| Compound | Symmetry | System | Theory | Theoretical band gap Eg [eV] | observed |
|---|---|---|---|---|---|
| (110) AlAs surface | - | d_slab = 6.0 Å | PBE0@PBE | 1.6 | bulk AlAs (F-43m): band gap = 2.15 eV (300 K) |
| orthorhombic LaIrZn | Pnma | - | DFT-r2SCAN | 0.0 | - |
| (010) monoclinic Cd2HgSe2Te surface | Cm | d_slab = 11.0 Å | DFT-r2SCAN | 1.3 | - |
| marcasite FeS2 | Pnnm | (100) surface, 8.8 Å film | DFT-r2SCAN | 0.0 | - |